First-principles data

* InGaZnO$_{4}$ quenched into the amorphous state at 3 K ps⁻¹, O atom (bonded to 1 Ga and 3 Zn; 2.69 Å from the defect) at an O vacancy holding two H (charge 0; as two H on metals; the missing O was bonded to 2 In and 1 Zn; nearest metals In at 2.0 Å, In at 2.1 Å, Zn at 2.2 Å, Ga at 2.9 Å and Zn at 3.3 Å): LAK on r2SCAN geometries (remark: such values missed their lab check; a learned potential made the glass) quadrupole coupling C_Q of ¹⁷O 2.55 MHz
* non-crystalline In$_{2}$O$_{3}$, O atom (bonded to 4 In; to 3 In without the defect; 3.33 Å from the defect) at an O vacancy (charge 0; the missing O was bonded to 3 In; nearest metals In at 1.8 Å, In at 1.8 Å, In at 2.5 Å, In at 3.4 Å and In at 3.7 Å): r2SCAN (remark: such values missed their lab check; a learned potential made the glass) quadrupole coupling C_Q of ¹⁷O 3.62 MHz, field-gradient asymmetry η 0.65
* amorphous In-Ga-Zn oxide (In:Ga:Zn = 4:2:3), O atom (bonded to 2 In and 1 Zn; 3.69 Å from the defect) at interstitial H (charge -1; as a hydroxyl; nearest metals Zn at 2.7 Å, Ga at 2.7 Å, Zn at 2.7 Å, In at 2.8 Å and In at 3.0 Å): r2SCAN (remark: such values missed their lab check; a learned potential made the glass; metals trap two of the electrons, and in HSE06 such forms are almost never as stable as charge +1; includes a lasting rearrangement of the glass) quadrupole coupling C_Q of ¹⁷O 4.64 MHz, field-gradient asymmetry η 0.53
* amorphous phase of In-Ga-Zn-O with 1:3:6 cation stoichiometry, O atom (bonded to 4 Zn; 2.63 Å from the defect) at interstitial H (charge -1; as H on metal; nearest metals Ga at 1.6 Å, Zn at 2.0 Å, Zn at 2.1 Å, Zn at 3.2 Å and Zn at 3.3 Å): HSE06 on r2SCAN geometries (remark: such values missed their lab check; a learned potential made the glass; usually not the lowest form at this charge) quadrupole coupling C_Q of ¹⁷O 1.17 MHz
* amorphous In-Ga oxide (In:Ga = 3:1), O atom (bonded to 3 In and 1 Ga; to 2 In and 1 Ga without the defect; 2.82 Å from the defect) at interstitial H (charge +1; as a hydroxyl; nearest metals In at 2.5 Å, In at 2.7 Å, In at 2.7 Å, Ga at 2.8 Å and Ga at 2.9 Å): r2SCAN (remark: such values missed their lab check; a learned potential made the glass; includes a lasting rearrangement of the glass) quadrupole coupling C_Q of ¹⁷O 2.78 MHz, field-gradient asymmetry η 0.44
* Ga-Zn-O in the amorphous phase (Ga:Zn at. ratio 1:1), O atom (bonded to 1 Ga and 2 Zn; 3.59 Å from the defect) at an O vacancy (charge +2; the missing O was bonded to 2 Ga and 2 Zn; nearest metals Ga at 1.8 Å, Ga at 2.4 Å, Zn at 2.5 Å, Zn at 2.8 Å and Zn at 2.8 Å): r2SCAN (remark: such values missed their lab check; a learned potential made the glass; includes a lasting rearrangement of the glass) quadrupole coupling C_Q of ¹⁷O 5.55 MHz, field-gradient asymmetry η 0.17
* amorphous phase of In-Ga-Zn-O with 1:1:4 cation stoichiometry, O atom (bonded to 1 Ga and 3 Zn at 1.85 to 2.10 Å) (the lower in coupling of 2 such), melt-quench model no. 1, without defects: r2SCAN with semicore states (remark: such values missed their lab check; a learned potential made the glass) quadrupole coupling C_Q of ¹⁷O -1.96 MHz
* In-Ga-O in the amorphous phase (In:Ga at. ratio 1:5), O atom (bonded to 2 In and 2 Ga; 2.66 Å from the defect) at interstitial H (charge -1; as H on metal; nearest metals Ga at 1.7 Å, In at 2.3 Å, Ga at 2.5 Å, In at 2.8 Å and In at 3.1 Å): HSE06 on r2SCAN geometries (remark: such values missed their lab check; a learned potential made the glass; usually not the lowest form at this charge) quadrupole coupling C_Q of ¹⁷O -2.52 MHz
* amorphous phase of In-Ga-Zn-O with 10:1:1 cation stoichiometry, O atom (bonded to 4 In at 2.11 to 2.32 Å), melt-quench model no. 2, without defects: HSE06 on r2SCAN geometries (remark: such values missed their lab check; a learned potential made the glass; the sign means little, as η is near 1) quadrupole coupling C_Q of ¹⁷O 2.43 MHz
* amorphous phase of In-Ga-Zn-O with 2:1:1 cation stoichiometry, O atom (bonded to 2 In and 1 Zn; to 2 In and 1 Ga without the defect; 2.14 Å from the defect) at an O vacancy (charge +2; the missing O was bonded to 2 In and 2 Zn; nearest metals Zn at 1.8 Å, Zn at 2.1 Å, In at 2.3 Å, In at 2.7 Å and Ga at 3.3 Å): LAK on r2SCAN geometries (remark: such values missed their lab check; a learned potential made the glass; includes a lasting rearrangement of the glass) quadrupole coupling C_Q of ¹⁷O 5.73 MHz